niobium arsenide(1 1 0) surface [I4_1md], film thickness 3.6 Å | DFT-LDA (remark: doubtful: it includes the strain energy of another functional's geometry) | surface energy: 2.12 J/m²
WMoN2 [Imm2], (100) surface, 5.7 Å film | r2SCAN+rVV10 (remark: doubtful: it includes the strain energy of another functional's geometry) | surface energy: 2.29 J/m²